First-principles data

DFT-r2SCAN predicts that Ag6SbAsS6 (R3) has a distance to the next valence band of 1.10 eV.
DFT-r2SCAN predicts that simmonsite AlLiNa2F6 has a distance to the next valence band of 0.00 eV.
r²SCAN+rVV10 gives Ba2AgLiBr6 (P2_1/c) a distance to the next valence band of 0.00 eV.
r²SCAN+rVV10 gives Zn2BeCl6 (C2/c) a distance to the next valence band of 0.00 eV.
r²SCAN+rVV10 predicts that C14H13N3O3S (P2_1) has a distance to the next valence band of 0.03 eV.
r²SCAN+rVV10 gives C8H10ClN3O (P-1) a distance to the next valence band of 0.22 eV.
r²SCAN+rVV10 gives AsSe6IF6 (P2/c) a distance to the next valence band of 0.00 eV.
DFT-r2SCAN predicts that LaO(NO3) (Pmmn) has a distance to the next valence band of 0.12 eV.